{"formula": "Pt2Sb3Te", "sg": "Pc", "xc": "r2SCAN+rVV10", "shear modulus G [GPa]": 56, "elastic modulus [GPa]": 145}